Computed values

In the lab, SnO2 (P42/mnm) shows a density of 6.99 g/cm³ and a = 4.754 Å (cassiterite). Within r²SCAN, rutile SnO2 [P42/mnm] is found to have a density of 6.902 g/cm^3, a mean nearest-neighbour distance of 2.059 angstrom, a lattice constant a of 4.760 angstrom, a cell length c of 3.201 angstrom and a mean Sn-site bond distance (CN = 6) of 2.064 angstrom. Within r²SCAN, L12 Ni3Cr [Pm-3m] (uniaxial [001] strain of +1%) is found to have a density of 8.604 g/cm^3, a mean nearest-neighbour distance of 2.485 angstrom, a min. Cr–1NN distance of 2.485 angstrom, a longest center-to-vertex distance in the Cr coordination polyhedron of 2.502 angstrom and an average Poisson strain of -0.373 %. Within r²SCAN, BeO2 [Pa-3] (+1% biaxial strain in the (001) plane) is found to have a density of 3.445 g/cm^3, a mean nearest-neighbour distance of 1.572 angstrom, a min. Be–1NN distance of 1.798 angstrom, a longest center-to-vertex distance in the Be coordination polyhedron of 1.839 angstrom and a strain perpendicular to the (001) plane of -0.838 %. Within GGA-PBEsol, Pb2SeS [P4/mmm] is found to have a density of 8.030 g/cm^3, a mean nearest-neighbour distance of 3.006 angstrom, an average distance d_avg from Se to the 6 nearest atoms of 3.006 angstrom and an average distance d_avg from S to the 6 nearest atoms of 3.006 angstrom. Within r2SCAN+rVV10, PtPdTiTe3Se3 [R3] is found to have a density of 7.235 g/cm^3, a mean nearest-neighbour distance of 2.562 angstrom, a lattice constant a of 6.501 angstrom, a cell length c of 18.23 angstrom, an average distance d_avg from Ti to the 3 nearest atoms of 2.483 angstrom and an average distance d_avg from Pt to the 3 nearest atoms of 2.569 angstrom. Within r²SCAN, ScInK2S4 [P-3m1] is found to have a density of 3.235 g/cm^3, a mean nearest-neighbour distance of 2.767 angstrom, a lattice constant a of 3.857 angstrom, a cell length c of 14.60 angstrom and a mean K-site bond distance (CN = 6) of 3.153 angstrom. Hg4Se3Te [Amm2] was studied in r²SCAN, where its density equals 7.809 g/cm^3, its mean nearest-neighbour distance equals 2.697 angstrom, its lattice constant a equals 4.443 angstrom, its length of lattice vector b equals 8.891 angstrom, its cell length c equals 12.56 angstrom and its average distance d_avg from Se to the 4 nearest atoms equals 2.696 angstrom. RaBaTe6 [P-4] was studied in GGA-PBEsol, where its density equals 6.939 g/cm^3, its mean nearest-neighbour distance equals 3.101 angstrom, its lattice constant a equals 7.943 angstrom, its cell length c equals 4.282 angstrom, its average distance d_avg from Ra to the 14 nearest atoms equals 3.817 angstrom and its average distance d_avg from Ba to the 14 nearest atoms equals 3.781 angstrom.